Formula & Symmetry & System & Method & Remark & Result \\
\hline
TiAu$_4$ & Pnma & - & rMS-RPBEl & - & DOS near E$_F$ (about ±0.4 eV) 0.408 states/eV per atom \\
Ti6Al3C2N & P6322 & +0.75% biaxial strain in the (0001) plane & DFT (r2SCAN) & - & DOS near E$_F$ (about ±0.4 eV) 0.382 states/eV per atom; ΔE vs. the undeformed cell 1.360 meV/atom; ⟨σ$_∥$⟩ (tension positive) 2.579 GPa \\
Ga$_6$PSb$_5$ & Pmmm & cell parameters taken from In$_6$PSb$_5$ & hybrid DFT (HSE06) & doubtful: the cells may differ in a second way, such as a distortion that only some of them made, so their differences needn't come from the stated change & DOS near E$_F$ (about ±0.4 eV) 0.365 states/eV per atom \\
LaMnNP & P4/nmm & FM state & DFT (PBEsol) & - & DOS near E$_F$ (about ±0.4 eV) 0.445 states/eV per atom; spin polarization P close to the Fermi level -14.37 %; maximum local spin moment 1.412 μ_B \\